{"compound": "BaTiSe3", "space_group": "P63/mmc", "system": "electrons", "method": "HSE06 with spin–orbit coupling", "Seebeck coefficient at 600 K and a carrier concentration of 1e+18 cm⁻³ [μV K⁻¹]": -34, "Seebeck coefficient at 600 K and a carrier concentration of 1e+19 cm⁻³ [μV K⁻¹]": -42, "Seebeck coefficient at 600 K and a carrier concentration of 1e+20 cm⁻³ [μV K⁻¹]": -95, "Seebeck coefficient at 600 K and a carrier concentration of 1e+21 cm⁻³ [μV K⁻¹]": -49}
{"compound": "TeSe", "space_group": "P1", "system": "p-type conduction", "method": "r2SCAN with spin–orbit coupling", "remark": "The undoped crystal's own electrons and holes change the coefficient by 10 μV/K or more up to 10¹⁸ per cm³ at 600 K and up to 10¹⁹ at 900 K, and the second set's often at heavier doping and lower temperature too. Those values hang on the gap, and on giving electrons and holes the same relaxation time. r2SCAN usually makes a gap too narrow. HSE06 gives these bands a gap of 0.86 eV", "Seebeck coefficient at 600 K and a carrier concentration of 1e+18 cm⁻³ [μV K⁻¹]": 569, "Seebeck coefficient at 600 K and a carrier concentration of 1e+19 cm⁻³ [μV K⁻¹]": 413, "Seebeck coefficient at 600 K and a carrier concentration of 1e+20 cm⁻³ [μV K⁻¹]": 237, "Seebeck coefficient at 600 K and a carrier concentration of 1e+21 cm⁻³ [μV K⁻¹]": 89}
{"compound": "n = 2 Ruddlesden–Popper Ba₃Hf₂S₇", "system": "mobile electrons", "method": "HSE06 with spin–orbit coupling", "Seebeck coefficient at 600 K and a carrier concentration of 1e+18 cm⁻³ [μV K⁻¹]": -499, "Seebeck coefficient at 600 K and a carrier concentration of 1e+19 cm⁻³ [μV K⁻¹]": -303, "Seebeck coefficient at 600 K and a carrier concentration of 1e+20 cm⁻³ [μV K⁻¹]": -126}
{"compound": "TlPd₃O₄", "space_group": "Fm3̄m", "system": "mobile electrons", "method": "r2SCAN with spin–orbit coupling", "remark": "The undoped crystal's own electrons and holes change the coefficient by 10 μV/K or more up to 10¹⁸ per cm³ at 900 K, and the second set's often at heavier doping and lower temperature too. Those values hang on the gap, and on giving electrons and holes the same relaxation time. r2SCAN usually makes a gap too narrow. HSE06 gives these bands a gap of 1.96 eV", "Seebeck coefficient at 600 K and a carrier concentration of 1e+18 cm⁻³ [μV K⁻¹]": -676, "Seebeck coefficient at 600 K and a carrier concentration of 1e+19 cm⁻³ [μV K⁻¹]": -480, "Seebeck coefficient at 600 K and a carrier concentration of 1e+20 cm⁻³ [μV K⁻¹]": -302, "Seebeck coefficient at 600 K and a carrier concentration of 1e+21 cm⁻³ [μV K⁻¹]": -191}
{"compound": "B1 holmium(III) nitride", "system": "p-type conduction", "method": "r2SCAN with spin–orbit coupling", "remark": "The undoped crystal's own electrons and holes change the coefficient by 10 μV/K or more up to 10¹⁹ per cm³ at 600 K and up to 10²⁰ at 900 K, and the second set's often at heavier doping and lower temperature too. Those values, of which some even have their sign reversed, hang on the gap, and on giving electrons and holes the same relaxation time. r2SCAN usually makes a gap too narrow. In the DFT code and without spin-orbit coupling, HSE06 gives these bands a gap of 0.89 eV", "Seebeck coefficient at 600 K and a carrier concentration of 1e+18 cm⁻³ [μV K⁻¹]": -16, "Seebeck coefficient at 600 K and a carrier concentration of 1e+19 cm⁻³ [μV K⁻¹]": 362, "Seebeck coefficient at 600 K and a carrier concentration of 1e+20 cm⁻³ [μV K⁻¹]": 213, "Seebeck coefficient at 600 K and a carrier concentration of 1e+21 cm⁻³ [μV K⁻¹]": 102}
{"compound": "BiInSeS₂", "space_group": "P2₁/m", "system": "p-type conduction", "method": "HSE06 with spin–orbit coupling", "Seebeck coefficient at 600 K and a carrier concentration of 1e+18 cm⁻³ [μV K⁻¹]": 748, "Seebeck coefficient at 600 K and a carrier concentration of 1e+19 cm⁻³ [μV K⁻¹]": 550, "Seebeck coefficient at 600 K and a carrier concentration of 1e+20 cm⁻³ [μV K⁻¹]": 352, "Seebeck coefficient at 600 K and a carrier concentration of 1e+21 cm⁻³ [μV K⁻¹]": 156}
{"compound": "Cs₂SrV₄O₁₂", "space_group": "P4/mmm", "system": "mobile electrons", "method": "r2SCAN with spin–orbit coupling", "Seebeck coefficient at 600 K and a carrier concentration of 1e+18 cm⁻³ [μV K⁻¹]": -724, "Seebeck coefficient at 600 K and a carrier concentration of 1e+19 cm⁻³ [μV K⁻¹]": -526, "Seebeck coefficient at 600 K and a carrier concentration of 1e+20 cm⁻³ [μV K⁻¹]": -331, "Seebeck coefficient at 600 K and a carrier concentration of 1e+21 cm⁻³ [μV K⁻¹]": -152}
{"compound": "tricalcium diphosphide", "space_group": "C2/m", "system": "mobile electrons", "method": "HSE06 with spin–orbit coupling", "Seebeck coefficient at 600 K and a carrier concentration of 1e+18 cm⁻³ [μV K⁻¹]": -731, "Seebeck coefficient at 600 K and a carrier concentration of 1e+19 cm⁻³ [μV K⁻¹]": -533, "Seebeck coefficient at 600 K and a carrier concentration of 1e+20 cm⁻³ [μV K⁻¹]": -336, "Seebeck coefficient at 600 K and a carrier concentration of 1e+21 cm⁻³ [μV K⁻¹]": -149}
{"compound": "DyBi₂O₄Cl", "space_group": "P4/mmm", "system": "p-type conduction", "method": "r2SCAN with spin–orbit coupling", "Seebeck coefficient at 600 K and a carrier concentration of 1e+18 cm⁻³ [μV K⁻¹]": 696, "Seebeck coefficient at 600 K and a carrier concentration of 1e+19 cm⁻³ [μV K⁻¹]": 498, "Seebeck coefficient at 600 K and a carrier concentration of 1e+20 cm⁻³ [μV K⁻¹]": 305, "Seebeck coefficient at 600 K and a carrier concentration of 1e+21 cm⁻³ [μV K⁻¹]": 146}
{"compound": "YBiO₄", "space_group": "I4₁/a", "system": "mobile electrons", "method": "HSE06 with spin–orbit coupling", "Seebeck coefficient at 600 K and a carrier concentration of 1e+18 cm⁻³ [μV K⁻¹]": -471, "Seebeck coefficient at 600 K and a carrier concentration of 1e+19 cm⁻³ [μV K⁻¹]": -276, "Seebeck coefficient at 600 K and a carrier concentration of 1e+20 cm⁻³ [μV K⁻¹]": -110}
{"compound": "ZnGa2Te3S", "space_group": "P1", "system": "holes", "method": "r2SCAN with spin–orbit coupling", "Seebeck coefficient at 600 K and a carrier concentration of 1e+18 cm⁻³ [μV K⁻¹]": 565, "Seebeck coefficient at 600 K and a carrier concentration of 1e+19 cm⁻³ [μV K⁻¹]": 371, "Seebeck coefficient at 600 K and a carrier concentration of 1e+20 cm⁻³ [μV K⁻¹]": 205, "Seebeck coefficient at 600 K and a carrier concentration of 1e+21 cm⁻³ [μV K⁻¹]": 99}
{"compound": "Mg₂HgTe₃", "space_group": "Cc", "system": "p-type conduction", "method": "r2SCAN with spin–orbit coupling", "Seebeck coefficient at 600 K and a carrier concentration of 1e+18 cm⁻³ [μV K⁻¹]": 612, "Seebeck coefficient at 600 K and a carrier concentration of 1e+19 cm⁻³ [μV K⁻¹]": 415, "Seebeck coefficient at 600 K and a carrier concentration of 1e+20 cm⁻³ [μV K⁻¹]": 225, "Seebeck coefficient at 600 K and a carrier concentration of 1e+21 cm⁻³ [μV K⁻¹]": 77}
{"compound": "LaZnSn", "space_group": "P63/mmc", "system": "electrons", "method": "r2SCAN with spin–orbit coupling", "remark": "The undoped crystal's own electrons and holes change the coefficient by 10 μV/K or more up to 10²¹ per cm³ at 300 K, up to 10²¹ at 600 K and up to 10²¹ at 900 K, and the second set's often at heavier doping and lower temperature too. Those values hang on the overlap, and on giving electrons and holes the same relaxation time. r2SCAN can close a real gap. HSE06 gives these bands no gap", "Seebeck coefficient at 600 K and a carrier concentration of 1e+18 cm⁻³ [μV K⁻¹]": -38, "Seebeck coefficient at 600 K and a carrier concentration of 1e+19 cm⁻³ [μV K⁻¹]": -38, "Seebeck coefficient at 600 K and a carrier concentration of 1e+20 cm⁻³ [μV K⁻¹]": -39, "Seebeck coefficient at 600 K and a carrier concentration of 1e+21 cm⁻³ [μV K⁻¹]": -32}
{"compound": "WMoTe₄", "space_group": "Cmm2", "system": "mobile electrons", "method": "HSE06 with spin–orbit coupling", "Seebeck coefficient at 600 K and a carrier concentration of 1e+18 cm⁻³ [μV K⁻¹]": -654, "Seebeck coefficient at 600 K and a carrier concentration of 1e+19 cm⁻³ [μV K⁻¹]": -457, "Seebeck coefficient at 600 K and a carrier concentration of 1e+20 cm⁻³ [μV K⁻¹]": -270, "Seebeck coefficient at 600 K and a carrier concentration of 1e+21 cm⁻³ [μV K⁻¹]": -117}
{"compound": "CaTe₂O₅", "space_group": "P2₁/c", "system": "mobile electrons", "method": "HSE06 with spin–orbit coupling", "Seebeck coefficient at 600 K and a carrier concentration of 1e+18 cm⁻³ [μV K⁻¹]": -590, "Seebeck coefficient at 600 K and a carrier concentration of 1e+19 cm⁻³ [μV K⁻¹]": -393, "Seebeck coefficient at 600 K and a carrier concentration of 1e+20 cm⁻³ [μV K⁻¹]": -205, "Seebeck coefficient at 600 K and a carrier concentration of 1e+21 cm⁻³ [μV K⁻¹]": -70}
{"compound": "Ba4Hf3O10", "space_group": "I4/mmm", "system": "electrons", "method": "r2SCAN with spin–orbit coupling", "Seebeck coefficient at 600 K and a carrier concentration of 1e+18 cm⁻³ [μV K⁻¹]": -646, "Seebeck coefficient at 600 K and a carrier concentration of 1e+19 cm⁻³ [μV K⁻¹]": -448, "Seebeck coefficient at 600 K and a carrier concentration of 1e+20 cm⁻³ [μV K⁻¹]": -261, "Seebeck coefficient at 600 K and a carrier concentration of 1e+21 cm⁻³ [μV K⁻¹]": -88}